Relaxed structures from a DFT study of these cases:
- a Si vacancy with added H near the interface of amorphous SiO2 on amorphous InGaZnO4
- a Si vacancy near the interface of amorphous SiO2 on amorphous InGaZnO4

They can include metastable forms and reference structures, such as a clean host or a free molecule. Learned potentials proposed many of the starting structures, and made any amorphous part.

A periodic cell (Ga20In20O150Si34Zn20, charge +2), relaxed in r2SCAN:
244
Lattice="11 0 0 0 11 0 0 0 26.3236" pbc="T T T"
O 4.72 10.333 0.036
Si 9.275 10.111 0.077
O 7.581 10.002 0.152
O 9.725 0.581 0.423
O 6.692 1.933 0.422
Zn 0.421 5.827 0.528
O 1.515 7.525 0.504
Zn 8.812 2.182 0.582
O 4.6 3.785 0.564
Ga 6.247 0.193 0.714
O 2.122 2.552 0.703
O 2.079 10.462 0.818
In 5.36 5.838 0.884
O 9.516 6.066 0.953
O 6.593 7.513 1.121
O 9.966 9.074 1.151
Zn 2.994 3.912 1.949
In 8.584 7.601 1.86
Ga 0.892 8.768 1.876
O 9.045 3.296 2.135
O 1.069 4.793 2.15
In 1.907 1.054 2.178
O 6.035 10.821 2.484
O 4.292 5.46 2.668
Zn 4.613 9.411 2.686
Ga 10.693 3.671 2.807
O 2.708 8.492 2.825
O 5.983 2.9 3.15
O 10.954 7.537 3.079
O 0.709 10.267 3.167
O 0.449 2.071 3.291
O 3.508 10.965 3.344
O 3.142 2.553 3.414
Zn 7.845 2.591 3.43
O 8.132 8.576 3.637
Zn 3.667 7.032 3.738
Ga 5.555 4.574 3.763
Zn 0.831 5.97 3.828
Zn 7.455 10.35 3.787
O 7.015 5.696 3.889
In 5.04 1.253 4.004
Ga 2.252 9.864 4.137
O 8.541 0.928 4.152
O 5.124 8.278 4.275
O 10.352 4.625 4.421
In 10.625 0.648 4.589
Zn 6.846 7.467 4.845
In 9.946 8.25 4.762
O 2.4 6.207 4.957
Ga 2.526 2.213 5.138
In 8.403 4.991 5.343
O 6.259 10.947 5.264
O 1.684 0.574 5.421
O 4.786 4.618 5.433
O 7.32 3.2 5.544
O 2.605 9.082 5.726
O 10.021 10.02 5.752
O 4.202 1.837 5.918
O 8.617 6.994 5.851
Zn 5.104 9.402 5.941
O 1.819 3.615 6.119
O 0.207 7.213 6.141
O 10.137 1.928 6.234
Zn 10.877 3.734 6.177
In 7.938 1.239 6.278
Ga 3.142 4.962 6.253
Ga 1.963 7.544 6.49
Ga 5.656 3.552 6.736
O 6.227 8.008 6.928
O 9.512 4.811 7.238
In 2.075 10.551 7.282
O 3.172 6.454 7.41
Ga 9.989 6.697 7.461
O 4.283 10.183 7.547
O 6.181 1.888 7.553
Ga 4.573 1.009 7.701
O 6.606 4.926 7.67
Zn 9.899 9.97 7.677
O 3.96 3.96 7.78
O 7.893 10.691 7.856
Zn 5.358 6.524 7.999
Ga 7.458 8.826 8.027
Zn 10.535 1.774 8.223
O 8.648 2.21 8.329
O 9.208 8.211 8.274
O 1.698 8.678 8.254
O 0.324 0.023 8.401
O 2.827 1.296 8.385
Ga 8.018 3.987 8.534
Ga 2.557 3.108 8.59
O 0.409 6.22 8.721
O 0.718 3.292 8.829
Ga 7.117 1.165 9.205
In 2.314 6.989 9.408
O 4.471 7.547 9.466
Ga 10.839 4.741 9.604
O 5.189 0.651 9.654
In 4.791 9.575 9.696
O 8.994 4.963 9.812
O 6.844 8.893 9.771
O 6.911 3.053 9.86
Zn 0.904 9.597 9.91
O 3.363 3.14 10.363
Zn 5.248 3.835 10.473
O 6.171 5.671 10.726
O 2.888 10.123 10.735
O 10.328 10.225 10.819
O 7.733 0.466 10.857
In 3.214 1.137 10.936
O 3.268 5.817 10.858
Ga 7.968 5.757 11.144
O 1.327 8.018 11.129
In 8.399 9.429 11.056
O 9.839 2.381 11.339
O 0.484 4.955 11.342
Ga 4.802 6.766 11.268
Zn 2.339 4.305 11.561
In 7.813 2.406 11.745
O 8.775 7.322 11.673
Ga 10.632 0.781 11.796
O 1.345 1.457 11.961
O 4.774 8.579 11.961
O 5.765 2.803 12.178
Zn 10.336 3.849 12.523
O 8.022 4.461 12.493
In 0.299 6.826 12.494
In 2.657 8.92 12.632
O 3.711 1.456 13.063
O 4.808 5.837 13.24
O 7.406 9.278 13.263
Ga 5.59 9.621 13.295
Si 5.222 1.92 13.447
O 2.322 6.886 13.447
O 9.891 10.905 13.352
O 6 0.452 13.453
O 2.595 4.221 13.485
Zn 8.43 7.662 13.627
O 10.325 5.449 13.724
O 10.313 8.262 13.723
O 1.33 9.998 13.802
O 8.289 1.973 13.935
In 1.9 2.134 13.935
In 6.467 4.608 13.912
Si 3.29 5.65 13.925
Zn 7.935 0.082 13.987
O 10.868 2.713 14.059
Si 10.785 9.762 14.145
O 4.116 9.348 14.396
O 5.495 2.944 14.671
O 7.968 6.158 14.761
Si 9.505 2.473 14.899
Si 9.42 5.407 15.066
O 8.969 3.903 15.464
O 3.542 5.679 15.523
O 10.265 9.933 15.696
O 2.228 1.825 15.873
Si 4.134 9.688 16.003
O 9.836 1.5 16.139
O 5.375 10.71 16.148
O 10.32 6 16.265
O 7.861 10.9 16.375
Si 9.493 -0.001 16.628
O 2.806 10.339 16.618
O 4.558 8.343 16.794
Si 3.283 5.104 17.009
Si 2.466 0.877 17.122
Si 6.463 0.285 17.184
O 4.17 3.777 17.172
O 1.682 4.94 17.236
O 6.206 1.87 17.365
O 6.292 6.323 17.396
O 7.654 6.873 17.404
O 7.742 8.09 17.388
Si 0.233 5.634 17.552
Si 5.01 7.338 17.948
O 3.736 1.368 18.028
Si 4.839 2.547 17.98
O 1.197 0.848 18.116
O 3.897 6.189 18.084
O 0.509 7.074 18.232
O 9.83 10.772 18.174
O 10.367 4.658 18.506
O 6.417 10.541 18.621
Si 10.868 0.724 19.007
O 10.066 2.116 19.191
O 5.658 8.091 19.221
O 5.288 3.092 19.436
O 2.555 8.211 19.529
Si 10.226 3.619 19.74
Si 1.129 7.439 19.666
Si 5.812 9.639 19.821
O 4.294 10.011 20.235
O 0.22 0.076 20.431
O 3.032 3.969 20.393
O 1.378 6.077 20.479
O 0.137 8.432 20.47
O 0.549 3.61 20.647
Si 4.613 3.864 20.675
O 8.982 4.071 20.689
O 5.136 5.398 20.815
Si 3.278 8.897 20.821
Si 1.715 4.616 21.053
O 6.671 9.775 21.168
Si 0.558 9.767 21.306
O 4.017 7.726 21.677
O 2.138 9.651 21.673
O 4.884 3.057 22.043
Si 4.949 6.449 22.037
Si 8.743 3.958 22.288
O 6.437 6.959 22.356
O 7.461 3.034 22.571
O 1.869 4.772 22.645
O 10.77 9.842 22.689
Si 6.689 10.368 22.712
O 5.991 0.829 22.785
O 8.847 8.049 22.817
Si 6.024 2.422 22.995
O 10.098 3.425 22.983
O 8.481 5.416 23.014
O 8.268 10.614 23.03
Si 7.794 6.896 23.196
O 4.307 5.627 23.302
Si 9.373 9.493 23.376
O 6.031 9.362 23.77
Si 2.859 5.105 23.867
O 5.685 2.829 24.529
Si 10.523 3.453 24.553
O 2.295 6.387 24.701
O 0.697 2.373 24.798
O 2.917 3.74 24.755
O 7.507 6.948 24.802
O 9.634 9.459 24.962
O 2.95 0.956 25.118
O 10.859 4.951 25.135
O 2.785 9.127 25.059
O 9.09 3.191 25.309
Si 2.205 2.407 25.407
In 8.658 5.291 25.599
In 6.134 8.495 25.601
Si 2.706 7.613 25.683
Si 3.115 10.51 25.883
Si 5.897 3.227 26.082
O 4.262 7.312 26.147
O 6.82 4.577 26.259

A periodic cell (Ga20In20O150Si34Zn20, charge +2), relaxed in r2SCAN:
244
Lattice="11 0 0 0 11 0 0 0 26.3236" pbc="T T T"
Si 9.297 10.076 0.105
O 4.733 10.271 0.102
O 7.606 9.953 0.174
O 6.721 1.89 0.432
O 9.732 0.542 0.492
O 1.545 7.473 0.512
O 4.635 3.73 0.577
Zn 0.439 5.791 0.582
Ga 6.281 0.152 0.728
Zn 8.83 2.152 0.653
O 2.155 2.505 0.736
O 2.066 10.407 0.815
In 5.396 5.781 0.888
O 9.526 6.018 1
O 6.604 7.473 1.176
O 9.992 9.023 1.16
In 8.603 7.574 1.895
Ga 0.932 8.745 1.87
Zn 3.022 3.878 1.967
In 1.897 1.012 2.193
O 9.054 3.255 2.216
O 1.087 4.754 2.196
O 6.083 10.801 2.501
O 4.338 5.422 2.68
Zn 4.641 9.388 2.658
O 2.741 8.466 2.82
Ga 10.71 3.648 2.869
O 0.002 7.498 3.083
O 0.746 10.254 3.15
O 6.037 2.887 3.187
O 0.459 2.042 3.32
O 3.53 10.945 3.295
O 3.166 2.553 3.44
Zn 7.885 2.526 3.527
Zn 3.703 7.007 3.724
O 8.193 8.566 3.689
Ga 5.597 4.559 3.794
O 7.064 5.678 3.944
Zn 0.87 5.94 3.872
Zn 7.425 10.306 3.87
In 5.048 1.234 3.972
Ga 2.281 9.846 4.126
O 5.163 8.252 4.249
O 8.572 0.846 4.271
O 10.402 4.581 4.507
In 10.681 0.633 4.65
In 10.015 8.213 4.774
Zn 6.861 7.442 4.88
O 2.457 6.191 4.962
Ga 2.603 2.251 5.177
O 6.169 10.903 5.265
O 1.791 0.599 5.38
In 8.452 5 5.402
O 4.817 4.637 5.467
O 7.359 3.198 5.586
O 2.7 9.055 5.707
O 10.601 9.878 5.778
O 4.319 1.94 5.902
O 8.651 7.024 5.912
Zn 5.029 9.336 5.937
O 0.244 7.085 6.141
O 10.177 1.901 6.31
O 1.92 3.608 6.272
Zn 10.932 3.705 6.295
Ga 3.206 5.017 6.301
In 7.982 1.281 6.369
Ga 1.967 7.556 6.504
Ga 5.689 3.547 6.734
O 6.223 7.95 6.91
In 2.031 10.538 7.227
O 9.524 4.815 7.306
O 3.107 6.444 7.461
Ga 10.038 6.694 7.515
O 8.172 10.527 7.475
Ga 4.564 1.001 7.626
O 6.197 1.862 7.601
Zn 10.046 9.881 7.63
O 4.312 10.174 7.552
O 6.65 4.949 7.661
O 4.063 3.952 7.934
Ga 7.527 8.84 7.851
O 2.802 1.297 8.154
O 1.671 8.689 8.22
Zn 10.444 1.719 8.331
Zn 5.636 6.628 8.327
O 8.571 2.242 8.431
O 9.239 8.182 8.357
O 0.346 0.029 8.462
Ga 2.479 3.049 8.491
Ga 8.029 4.047 8.574
O 0.642 3.282 8.779
O 0.408 6.226 8.792
Ga 6.899 1.46 9.379
In 2.331 6.992 9.409
O 4.387 7.674 9.54
Ga 10.83 4.721 9.622
O 6.857 9.04 9.576
O 5.097 0.734 9.661
In 4.79 9.662 9.707
O 6.729 3.303 9.903
Zn 4.944 4.15 9.885
O 8.997 4.93 9.916
Zn 1.016 9.707 9.943
O 3.225 3.063 10.28
O 6.239 6.061 10.435
O 3.489 5.638 10.675
O 7.782 0.612 10.767
In 8.51 9.473 10.753
O 2.892 10.23 10.799
O 10.411 10.288 10.877
In 3.374 1.212 11.147
Ga 7.927 5.856 11.139
O 1.387 8.031 11.094
O 0.555 4.962 11.322
Ga 4.8 6.824 11.347
O 9.783 2.444 11.427
Zn 2.395 4.28 11.523
O 8.886 7.362 11.637
In 7.729 2.636 11.81
Ga 10.635 0.848 11.87
O 1.343 1.565 12.034
O 5.701 2.256 12.072
O 4.717 8.626 12.083
In 0.248 6.846 12.397
O 7.659 4.657 12.528
Zn 10.569 3.789 12.557
O 7.34 9.745 12.574
In 2.611 8.96 12.671
O 4.72 5.891 13.204
O 3.702 1.367 13.292
O 2.558 4.208 13.442
O 2.253 6.872 13.39
O 9.867 10.956 13.411
Ga 5.448 9.626 13.517
Si 5.252 1.858 13.566
Zn 8.583 7.573 13.599
O 10.32 5.409 13.657
O 10.387 8.294 13.699
Zn 7.921 0.203 13.85
O 7.158 8.867 13.816
O 1.307 10.105 13.801
O 8.271 2.08 13.922
Si 3.213 5.647 13.898
O 5.944 0.389 13.96
In 1.9 2.123 14.038
O 10.869 2.69 14.142
In 6.435 4.902 14.222
Si 10.777 9.802 14.169
O 3.933 9.336 14.532
O 5.525 3.085 14.573
Si 9.474 2.479 14.941
O 8.155 6.21 14.868
Si 9.543 5.378 15.094
O 9.006 3.914 15.531
O 3.382 5.605 15.517
O 5.698 6.535 15.67
O 10.261 9.914 15.719
O 2.168 2.054 16.008
Si 3.906 9.689 16.133
O 9.735 1.46 16.156
O 10.564 5.887 16.223
O 5.295 10.447 16.414
O 7.824 10.786 16.442
O 2.632 10.525 16.617
Si 9.444 10.949 16.654
O 6.122 6.627 16.93
Si 3.305 4.994 17.022
O 3.991 8.322 16.981
O 4.293 3.73 17.089
Si 2.381 1.036 17.208
Si 6.451 0.157 17.265
O 6.169 1.751 17.346
O 1.747 4.776 17.39
Si 0.308 5.521 17.605
Si 4.848 7.359 17.908
Si 4.869 2.511 17.985
O 3.686 1.421 18.112
O 3.955 6.04 18.116
O 1.125 1.019 18.211
O 9.839 10.747 18.191
O 0.573 6.968 18.274
O 10.367 4.582 18.525
O 6.508 10.527 18.754
Si 10.804 0.727 19.068
O 5.681 8.039 19.109
O 9.934 2.07 19.315
O 5.338 3.102 19.416
O 2.603 8.081 19.592
Si 1.155 7.35 19.716
Si 10.212 3.583 19.792
Si 5.846 9.538 19.841
O 4.324 9.918 20.237
O 3.065 3.922 20.412
O 0.207 0.025 20.454
O 0.169 8.379 20.474
O 0.574 3.52 20.646
O 1.359 6.002 20.562
Si 4.651 3.831 20.677
O 9.023 4.115 20.77
O 5.164 5.364 20.845
Si 3.309 8.827 20.859
Si 1.732 4.527 21.082
O 6.667 9.61 21.219
Si 0.576 9.716 21.312
O 4.061 7.683 21.741
O 2.16 9.609 21.672
O 4.938 3 22.028
Si 4.979 6.391 22.084
Si 8.776 3.922 22.357
O 6.468 6.886 22.427
O 7.505 2.974 22.606
O 1.894 4.658 22.678
O 10.803 9.773 22.704
Si 6.707 10.288 22.726
O 6.026 0.761 22.755
O 8.886 7.983 22.872
Si 6.06 2.352 22.992
O 10.134 3.379 23.039
O 8.289 10.543 23.02
O 8.5 5.355 23.137
O 4.33 5.55 23.329
Si 7.821 6.848 23.268
Si 9.404 9.443 23.395
O 6.048 9.329 23.825
Si 2.879 5.036 23.889
O 5.701 2.745 24.53
Si 10.562 3.396 24.608
O 2.317 6.335 24.698
O 0.733 2.309 24.837
O 2.949 3.686 24.797
O 7.541 6.93 24.873
O 9.671 9.46 24.98
O 2.825 9.07 25.073
O 2.993 0.903 25.152
O 10.9 4.893 25.192
Si 2.242 2.35 25.441
O 9.134 3.133 25.371
In 8.696 5.242 25.631
In 6.151 8.449 25.645
Si 2.733 7.553 25.688
Si 3.135 10.45 25.909
Si 5.92 3.171 26.076
O 6.84 4.528 26.233
O 4.288 7.247 26.156

A periodic cell (Ga20In20O150Si34Zn20, charge +2), relaxed in r2SCAN:
244
Lattice="11 0 0 0 11 0 0 0 26.3236" pbc="T T T"
Si 9.279 10.085 0.113
O 4.711 10.286 0.096
O 7.587 9.961 0.164
O 6.692 1.899 0.412
O 9.706 0.551 0.512
O 1.525 7.477 0.513
Zn 8.806 2.165 0.63
O 4.611 3.752 0.568
Zn 0.418 5.791 0.577
Ga 6.26 0.16 0.719
O 2.14 2.497 0.724
O 2.056 10.403 0.815
In 5.372 5.801 0.9
O 9.505 6.026 0.99
O 6.563 7.507 1.182
O 9.967 9.03 1.171
In 8.569 7.577 1.873
Ga 0.929 8.736 1.873
Zn 3.012 3.866 1.955
In 1.915 1 2.192
O 9.054 3.245 2.208
O 1.081 4.74 2.178
O 6.085 10.785 2.493
O 4.325 5.41 2.688
Zn 4.66 9.356 2.665
O 2.77 8.445 2.82
Ga 10.717 3.619 2.854
O 0.022 7.482 3.079
O 6.034 2.859 3.171
O 0.758 10.227 3.155
O 0.464 2.016 3.314
O 3.544 10.92 3.306
O 3.164 2.527 3.429
Zn 7.885 2.506 3.515
Zn 3.711 6.99 3.75
O 8.187 8.544 3.68
Ga 5.586 4.529 3.783
Zn 7.449 10.292 3.837
O 7.05 5.647 3.932
Zn 0.876 5.914 3.863
In 5.063 1.205 3.974
Ga 2.296 9.818 4.128
O 8.589 0.829 4.243
O 5.181 8.227 4.279
O 10.415 4.544 4.493
In 10.689 0.602 4.641
In 10.016 8.185 4.76
Zn 6.882 7.412 4.894
O 2.458 6.154 4.966
Ga 2.604 2.209 5.168
O 6.223 10.89 5.267
O 1.787 0.559 5.386
In 8.456 4.949 5.367
O 4.813 4.587 5.46
O 7.367 3.147 5.567
O 2.67 9.017 5.713
O 10.513 9.866 5.778
O 4.316 1.888 5.894
O 8.654 6.967 5.861
Zn 5.093 9.318 5.957
O 0.242 7.064 6.128
In 7.975 1.212 6.346
O 10.178 1.854 6.313
O 1.919 3.565 6.258
Zn 10.936 3.66 6.28
Ga 3.207 4.968 6.305
Ga 1.97 7.504 6.499
Ga 5.696 3.502 6.721
O 6.268 7.934 6.948
In 2.046 10.491 7.235
O 9.527 4.768 7.27
O 3.114 6.402 7.459
Ga 10.045 6.639 7.495
O 4.323 10.135 7.548
Ga 4.569 0.963 7.633
O 6.203 1.822 7.579
O 6.66 4.904 7.634
Zn 10.026 9.846 7.646
O 8.142 10.534 7.589
O 4.065 3.899 7.929
Ga 7.542 8.816 7.941
O 2.807 1.249 8.158
O 1.681 8.652 8.242
Zn 10.449 1.674 8.328
Zn 5.662 6.572 8.312
O 9.255 8.123 8.315
O 8.582 2.195 8.43
Ga 2.488 3 8.505
Ga 8.04 4.003 8.55
O 0.35 10.979 8.472
O 0.652 3.231 8.777
O 0.44 6.17 8.754
Ga 6.931 1.391 9.341
In 2.349 6.948 9.415
O 4.411 7.631 9.514
Ga 10.862 4.683 9.615
O 5.119 0.697 9.651
O 6.877 9.006 9.665
In 4.799 9.622 9.719
O 6.742 3.245 9.867
Zn 4.955 4.075 9.89
O 9.028 4.901 9.865
Zn 0.977 9.631 9.944
O 3.226 3.019 10.292
O 6.299 6.02 10.402
O 3.541 5.59 10.659
O 7.744 0.583 10.82
O 2.929 10.183 10.824
O 10.393 10.268 10.875
In 8.436 9.493 10.953
Ga 7.991 5.838 11.099
O 1.38 8.005 11.09
In 3.4 1.172 11.178
O 0.566 4.96 11.317
Ga 4.861 6.786 11.3
O 9.836 2.407 11.386
Zn 2.401 4.276 11.519
In 7.762 2.57 11.743
O 8.927 7.318 11.664
Ga 10.701 0.826 11.865
O 1.399 1.53 12.062
O 5.695 2.316 12.076
O 4.805 8.543 12.07
O 7.783 4.57 12.44
In 0.174 6.881 12.399
Zn 10.541 3.792 12.532
In 2.684 8.926 12.684
O 7.511 9.375 12.914
O 4.827 5.836 13.174
O 3.726 1.337 13.333
O 2.329 6.849 13.326
O 2.635 4.206 13.434
O 9.92 10.937 13.382
Si 5.288 1.792 13.547
Ga 5.638 9.446 13.523
Zn 7.967 0.129 13.714
O 10.358 5.394 13.657
Zn 8.354 7.756 13.657
O 6.015 0.308 13.789
O 10.272 8.252 13.762
O 1.289 9.962 13.805
O 8.28 2.012 13.874
Si 3.297 5.649 13.867
In 1.938 2.188 14.048
O 10.865 2.667 14.095
In 6.498 4.731 14.057
Si 10.755 9.748 14.185
O 3.978 9.396 14.463
O 5.585 2.986 14.602
O 8.077 6.144 14.739
O 6.555 8.268 14.834
Si 9.472 2.453 14.897
Si 9.507 5.378 15.043
O 8.97 3.899 15.444
O 3.546 5.686 15.462
O 5.852 7.344 15.528
O 10.204 9.919 15.717
O 2.102 2.261 16.029
Si 3.877 9.83 16.046
O 9.726 1.466 16.136
O 10.462 5.915 16.219
O 5.256 10.607 16.347
O 2.602 10.723 16.423
O 7.794 10.82 16.5
Si 9.413 10.967 16.662
O 6.265 7.409 16.886
Si 3.377 5.133 16.978
O 3.873 8.542 17.025
O 4.301 3.823 17.093
Si 2.36 1.169 17.159
Si 6.409 0.24 17.266
O 1.795 4.981 17.305
O 6.178 1.843 17.351
Si 0.305 5.598 17.566
Si 4.853 7.583 17.856
Si 4.867 2.594 17.974
O 4.089 6.185 18.008
O 3.676 1.504 18.065
O 1.127 1.071 18.183
O 9.853 10.775 18.189
O 0.495 7.042 18.269
O 10.438 4.59 18.491
O 6.379 10.628 18.764
Si 10.815 0.767 19.05
O 5.582 8.153 19.181
O 9.935 2.104 19.3
O 5.321 3.154 19.422
O 2.54 8.126 19.62
Si 1.085 7.404 19.717
Si 10.232 3.616 19.768
Si 5.761 9.647 19.882
O 4.243 9.999 20.327
O 0.238 0.073 20.433
O 3.052 4.024 20.38
O 0.099 8.429 20.485
O 0.578 3.535 20.648
O 1.274 6.041 20.551
Si 4.632 3.893 20.672
O 9.037 4.166 20.735
O 5.169 5.413 20.858
Si 3.25 8.857 20.895
Si 1.708 4.582 21.066
O 6.625 9.716 21.236
Si 0.531 9.762 21.317
O 2.094 9.604 21.731
O 4.011 7.708 21.763
O 4.89 3.051 22.025
Si 4.955 6.435 22.093
Si 8.758 3.967 22.316
O 6.435 6.952 22.445
O 7.472 3.032 22.549
O 1.884 4.702 22.662
O 10.726 9.871 22.687
O 5.981 0.828 22.793
Si 6.649 10.35 22.757
O 8.853 8.035 22.878
Si 6.032 2.422 22.979
O 10.101 3.408 23.02
O 8.481 5.398 23.107
O 8.224 10.59 23.094
O 4.318 5.579 23.34
Si 7.799 6.887 23.263
Si 9.36 9.495 23.41
O 5.97 9.379 23.835
Si 2.867 5.049 23.883
O 5.706 2.839 24.518
Si 10.531 3.409 24.587
O 2.293 6.331 24.712
O 0.701 2.323 24.826
O 2.923 3.686 24.777
O 7.521 6.949 24.872
O 9.671 9.48 24.989
O 2.959 0.903 25.136
O 2.803 9.073 25.069
O 10.866 4.903 25.182
O 9.101 3.143 25.349
Si 2.214 2.353 25.426
In 8.674 5.257 25.615
In 6.115 8.465 25.633
Si 2.712 7.557 25.687
Si 3.114 10.455 25.899
Si 5.907 3.202 26.078
O 4.267 7.256 26.155
O 6.837 4.546 26.284

A periodic cell (Ga20In20O150Si34Zn20, charge +3, net moment 1 μB), relaxed in r2SCAN:
244
Lattice="11 0 0 0 11 0 0 0 26.3236" pbc="T T T"
Si 9.294 10.109 0.084
O 4.709 10.296 0.123
O 7.604 9.993 0.164
O 6.723 1.918 0.446
O 9.739 0.57 0.503
Zn 0.438 5.809 0.548
O 1.529 7.495 0.51
Zn 8.832 2.179 0.602
O 4.635 3.764 0.598
Ga 6.261 0.178 0.724
O 2.134 2.537 0.75
In 5.381 5.823 0.887
O 2.042 10.428 0.851
O 9.526 6.047 0.973
O 6.592 7.515 1.148
O 9.986 9.062 1.151
Ga 0.901 8.771 1.849
In 8.588 7.594 1.858
Zn 3.022 3.9 1.967
In 1.892 1.042 2.213
O 9.079 3.292 2.157
O 1.084 4.789 2.186
O 6.043 10.841 2.505
O 4.309 5.454 2.678
Zn 4.628 9.414 2.661
Ga 10.719 3.677 2.85
O 2.727 8.475 2.808
O 10.97 7.55 3.085
O 5.997 2.9 3.19
O 0.698 10.258 3.216
O 0.456 2.075 3.363
O 3.147 2.55 3.448
Zn 7.852 2.595 3.419
O 3.494 10.957 3.361
O 8.148 8.596 3.629
Zn 3.696 7.027 3.734
Ga 5.573 4.583 3.776
Zn 0.845 5.99 3.837
Zn 7.464 10.367 3.785
O 7.035 5.706 3.895
In 5.02 1.256 4.01
Ga 2.263 9.806 4.11
O 8.554 0.958 4.181
O 5.137 8.29 4.28
O 10.372 4.618 4.474
In 10.619 0.655 4.644
Zn 6.864 7.49 4.837
In 9.955 8.293 4.752
O 2.414 6.228 4.963
Ga 2.516 2.228 5.167
In 8.422 5.009 5.342
O 6.259 10.956 5.279
O 4.806 4.631 5.444
O 1.623 0.634 5.5
O 7.326 3.23 5.604
O 2.625 9.108 5.727
O 8.63 7.015 5.848
O 9.942 10.055 5.789
O 4.19 1.822 5.937
Zn 5.096 9.402 5.953
O 0.214 7.259 6.131
O 1.828 3.638 6.16
In 7.851 1.213 6.263
Zn 10.888 3.774 6.256
Ga 3.161 4.988 6.252
O 10.053 1.973 6.376
Ga 1.972 7.569 6.492
Ga 5.684 3.587 6.761
O 6.243 8.051 6.964
O 9.503 4.87 7.289
In 2.093 10.562 7.295
O 3.183 6.475 7.41
Ga 9.983 6.766 7.449
O 6.19 1.911 7.592
O 4.285 10.192 7.569
Ga 4.579 1.017 7.695
O 6.595 4.968 7.723
Zn 9.908 10.008 7.718
O 3.991 3.985 7.78
O 7.878 10.766 7.928
Zn 5.357 6.561 8.013
Ga 7.453 8.873 8.08
O 1.695 8.688 8.232
Zn 10.62 1.787 8.325
O 8.739 2.333 8.336
O 9.2 8.261 8.283
O 0.35 0.033 8.434
O 2.837 1.32 8.417
Ga 2.581 3.148 8.578
Ga 8.041 4.108 8.552
O 0.387 6.273 8.715
O 0.738 3.35 8.811
Ga 7.058 1.103 9.269
In 2.312 7.009 9.396
O 4.479 7.538 9.488
Ga 10.815 4.79 9.58
O 5.198 0.636 9.667
In 4.782 9.559 9.733
O 6.856 8.945 9.827
O 7.009 3.007 9.862
O 8.976 4.996 9.905
Zn 0.913 9.601 9.923
O 3.407 3.139 10.341
Zn 5.29 3.803 10.434
O 2.881 10.104 10.712
In 3.139 1.127 10.846
O 6.152 5.635 10.754
O 3.23 5.8 10.816
O 10.314 10.235 10.8
O 7.79 0.503 10.903
O 1.345 8.033 11.114
In 8.406 9.426 11.153
O 9.83 2.429 11.339
O 0.513 4.941 11.29
Ga 7.939 5.764 11.274
Ga 4.756 6.712 11.297
Zn 2.364 4.277 11.544
O 8.817 7.313 11.746
Ga 10.605 0.79 11.774
In 7.822 2.437 11.834
O 1.292 1.554 11.867
O 4.748 8.518 11.991
O 5.714 2.707 12.162
In 0.273 6.835 12.423
Zn 10.529 3.793 12.523
O 7.849 4.492 12.633
In 2.643 8.929 12.669
O 3.641 1.263 12.958
O 4.67 5.766 13.235
O 7.439 9.246 13.282
Ga 5.601 9.491 13.342
O 9.851 10.941 13.321
O 5.983 0.322 13.381
Si 5.135 1.725 13.374
O 2.254 6.881 13.446
O 2.498 4.174 13.465
O 10.381 5.388 13.615
O 10.482 8.365 13.64
Zn 8.584 7.755 13.747
O 1.371 10.229 13.716
In 6.16 4.365 13.85
In 1.89 2.016 13.916
O 8.217 1.988 13.991
O 10.83 2.614 14.022
Si 3.157 5.611 13.954
Zn 7.896 0.074 14.071
Si 10.846 9.869 14.101
O 4.114 9.273 14.44
O 5.287 2.682 14.645
Si 9.467 2.511 14.918
Si 9.713 5.433 15.12
O 8.579 6.547 15.113
O 9.044 3.98 15.428
O 3.386 5.612 15.552
O 10.36 10.011 15.656
O 2.185 2.017 15.882
O 6.503 5.219 15.882
O 6.102 6.443 15.912
Si 4.08 9.723 16.032
O 10.934 5.658 16.14
O 9.788 1.539 16.161
O 5.421 10.621 16.162
O 7.905 10.828 16.346
O 2.765 10.52 16.468
Si 9.535 0.011 16.62
O 4.259 8.443 16.983
Si 2.461 1.014 17.09
O 4.413 3.765 17.089
Si 3.436 5.039 17.071
Si 6.515 0.206 17.192
O 6.502 7.024 17.15
O 6.291 1.794 17.374
O 1.94 4.755 17.599
Si 0.476 5.47 17.635
Si 5.051 7.44 17.95
O 3.767 1.42 17.981
Si 4.948 2.525 17.969
O 1.209 0.951 18.103
O 4.156 6.122 18.06
O 0.63 6.964 18.242
O 9.887 10.769 18.155
O 10.448 4.589 18.518
O 6.477 10.487 18.635
Si 10.902 0.729 19.012
O 10.05 2.078 19.263
O 5.717 8.072 19.27
O 5.343 3.063 19.443
O 2.631 8.13 19.566
Si 1.191 7.378 19.688
Si 10.265 3.588 19.776
Si 5.865 9.612 19.856
O 4.342 9.982 20.265
O 0.303 0.039 20.399
O 3.083 3.945 20.409
O 0.19 8.399 20.443
O 1.402 6.04 20.556
O 0.596 3.553 20.676
Si 4.663 3.837 20.682
O 9.037 4.088 20.726
O 5.191 5.366 20.849
Si 3.334 8.855 20.847
Si 1.76 4.565 21.079
O 6.72 9.771 21.204
Si 0.607 9.73 21.285
O 4.07 7.7 21.728
O 2.178 9.604 21.683
O 4.924 3.03 22.054
Si 4.995 6.415 22.066
Si 8.785 3.955 22.316
O 6.48 6.933 22.398
O 7.499 3.038 22.603
O 1.919 4.689 22.678
O 10.8 9.83 22.659
Si 6.725 10.364 22.741
O 6.031 0.823 22.824
O 8.888 8.043 22.859
Si 6.062 2.415 23.013
O 10.135 3.405 23.014
O 8.531 5.404 23.083
O 8.302 10.611 23.065
Si 7.836 6.889 23.23
O 4.352 5.592 23.337
Si 9.419 9.497 23.379
O 6.054 9.367 23.803
Si 2.902 5.066 23.888
O 5.715 2.823 24.551
Si 10.562 3.426 24.576
O 2.317 6.355 24.706
O 0.729 2.345 24.838
O 2.951 3.719 24.813
O 7.545 6.95 24.84
O 9.701 9.502 24.969
O 2.796 9.106 25.092
O 2.974 0.932 25.184
O 10.884 4.925 25.168
O 9.129 3.165 25.34
Si 2.235 2.388 25.45
In 8.685 5.275 25.596
In 6.146 8.471 25.608
Si 2.721 7.58 25.687
Si 3.111 10.477 25.931
Si 5.927 3.214 26.1
O 4.279 7.287 26.155
O 6.856 4.561 26.288
